Simulation summary

| Crystal | Space group | System | Theory | Remark | Result | expt. |
|---|---|---|---|---|---|---|
| calcite-type FeBO3 | R-3c, #167 | - | PBEsol | not the ground state | spin polarisation in the vicinity of the Fermi level -41.11 %; highest spin magnetic moment among all atomic sites 3.848 Bohr magnetons | ordered moment 4.7 μB (for Fe, 77 K) |
| cubic LaAlO3 | - | - | r²SCAN | - | computed band gap 4.0 eV | LaAlO3 (amorphous): band gap 5.6 eV |
| CO2 | Ima2, #46 | P_O center (site 2 of 3), 6.25% P | PBEsol | - | total spin magnetic moment of the cell 1 Bohr magnetons; highest spin magnetic moment among all atomic sites 0.408 Bohr magnetons | - |
| ZrSi2 | Cmcm | (001) surface, 11.0 Å film | PBEsol | - | surface formation energy 1.7 J/m^2 | - |
| TaMoSSe3 | P3m1, #156 | As_Se center (site 2 of 3), under +1% of biaxial strain in the (0001) plane, 16.7% As | LDA | - | density of electronic states g(E) within roughly 0.4 eV on either side of the Fermi level 0.484 states/eV per atom | - |
| Nb2SC(010) | Imm2, #44 | 6.4 Å film | PBE | - | average nearest-neighbour interatomic distance 2.190 Å; film thickness t from the outermost nuclear positions 7.857 Å; minimum atomic pair distance r_min 2.052 Å | - |
| Sr2MgB2S6 | C2/m | - | PBE0 | - | computed maximum gap around the Fermi energy 3.282 eV; computed energy of the lowest unoccupied state relative to the highest occupied state 3.282 eV | - |
| GeSi2C2Sn | P3m1, #156 | - | PBEsol | - | density of electronic states g(E) within roughly 0.4 eV on either side of the Fermi level 0.128 states/eV per atom | - |
| ZrTaSnSe6 | P3m1, #156 | - | r2SCAN+D3(BJ) | - | length of lattice vector a 3.702 Å; c lattice constant 18.61 Å | - |
| MoW2S6 | - | V_Mo⁰ center in a sheet, 36-atom cell | PBE | - | computed maximum gap around the Fermi energy 0.660 eV; computed energy of the lowest unoccupied state relative to the highest occupied state 0.245 eV | - |
| Si3C2 | R-3m, #166 | - | PBE | - | length of lattice vector a 3.166 Å; c lattice constant 41.17 Å | - |
| InGaSeTe | C2 | (100) surface, 12.7 Å film | PBEsol | - | electron affinity χ 4.4 eV | - |
| molysite (FeCl3) | R-3, #148 | isolated sheet, 2 layers | r2SCAN+rVV10 | not the ground state | ionisation energy 7.9 eV | - |
| Li3Ag | Fm-3m, #225 | V_Ag⁰ center, 32-atom cell, Ag-rich | MACE-MPA-0 (machine-learned potential) | - | defect formation enthalpy ΔH_f 1.0 eV | - |
| MoSeTe | P63mc, #186 | isolated sheet, 2 layers | LDA | doubtful | electron affinity χ 3.7 eV | - |
| NbWS4 | P-6m2, #187 | V_Nb⁰ center, 24-atom cell | PBE | - | density of electronic states g(E) within roughly 0.4 eV on either side of the Fermi level 0.277 states/eV per atom | - |
| Ba3SrSi8 | C2/m | In substituting for Si (site 3 of 4), 1 in 24 | PET-MAD-S 1.6 (machine-learned potential) | - | substitution energy E_sub -0.1 eV | - |
| thortveitite-type Y2Si2O7(110) | - | 16.3 Å film | vdW-DF-cx | - | computed E_g^dir 4.328 eV | - |
| Ga2AlSb3(010) | Imm2, #44 | 13.0 Å film | PBEsol | - | ionisation energy 4.7 eV | - |
| Ga2Al3P3As2 | Cm | - | PET-OMAD-S (machine-learned potential) | without LO-TO splitting | highest-frequency Γ mode without LO–TO splitting 426 cm⁻¹ | - |
| Nb3Mo4(110) | C2/m, #12 | 4.4 Å film | PBE | doubtful: it includes the strain energy of another functional's geometry | surface formation energy 2.8 J/m^2 | - |
| ordered PtSe1.5Te0.5 | - | isolated sheet | r²SCAN | doubtful | electron affinity χ 5.1 eV | - |
| LuAl3O6 | R-3 | - | PBE | - | mean atomic volume 10 A^3/atom | - |
| MgGaAl14 | R-3m, #166 | - | PBEsol | doubtful: it includes the strain energy of another functional's geometry | energy of mixing ΔE_mix (reference states: MgAl7 and GaAl7, both in space group R-3m) 0.506 meV/atom | - |